Computed values

According to hybrid DFT (HSE06), ordered BaZn2AlSi0.5Ge0.5 [Amm2] has a theoretical band gap of 0.0 eV.

According to DFT-LDA, Pb4HgS3Se2 [I4mm] has a theoretical band gap of 0.0 eV.

At the DFT (PBEsol) level, ordered Ga0.5Al0.5As0.5Sb0.5 [Pmc2_1] (-0.5% (100) biaxial strain) shows a lowest optical phonon at the zone centre (negative if imaginary) of 44.69 cm⁻¹.

According to r²SCAN-L, Ni2SrSi2N [I4/mmm] (+3% [100] uniaxial strain, lateral dimensions fixed) has a density of states within about 0.2 eV of the Fermi level of 0.349 states/eV per atom, an energy relative to the unstrained cell of 6.665 meV/atom and a uniaxial stress, positive in tension of 5.109 GPa.

At the DFT (r2SCAN) level, Ti4AuInN2 [P-6m2] shows a phonon-limited resistivity at 300 K of 39 μΩ cm.

At the hybrid DFT (HSE06) level, CuZn2CoMg2 [C2/m] shows a volume of 15 Å³ per atom.

According to hybrid DFT (HSE06), MnCo2Pb3 [Cmmm] has a formation energy of 0.0 eV per atom.

According to hybrid DFT (HSE06), Ga4GeAs2Se [I-42m] has a theoretical smallest direct gap of 1.187 eV and a hole mass (harmonic mean over directions) of 0.138 m_e.